Simulation summary

[GGA-PBEsol] In2AsSb (I-42d): formation enthalpy = -0.1 eV/atom
[MS2] Sr2MgS2I2 (I4/mmm): formation enthalpy = -1.9 eV/atom
[r2SCAN+rVV10] Y2IrNi (Amm2): formation enthalpy = -0.6 eV/atom
[GAM] BaFe2H6 (P6/mmm) (remark: doubtful: it includes the strain energy of another functional's geometry): formation enthalpy = 0.1 eV/atom